Computed values

- free-standing (111) slab of polar orthorhombic (Pca21) ZrO₂ with 6 cation layers, c as the polar axis, per 1×2 cell of area 92 Å²: 2 Y replacing Zr in the innermost layers, 1 O missing, negative surface decorated with 2 H⁺ and positive surface with as many OH⁻: LDA on r2SCAN+rVV10 geometries (remark: not checked against measurements) dopant formation energy with bixbyite Y₂O₃ as source and monoclinic ZrO₂ as sink 0.385 eV per Y
- free-standing (101) slab of tetragonal (P42/nmc) Hf₀.₅Zr₀.₅O₂ with 6 cation layers, indexed on a 3.6 × 3.6 × 5.2 Å cell, Hf and Zr in alternate planes, with 2 H2O taken up on each face, doped with 2 Y for Hf and 1 O vacancy per 45 Å² cell, dopants in the middle layers: one-shot HSE06 on r2SCAN+rVV10 orbitals and geometries (remark: not checked against measurements) dopant formation energy with bixbyite Y₂O₃ as source and monoclinic HfO₂ as sink -0.311 eV per Y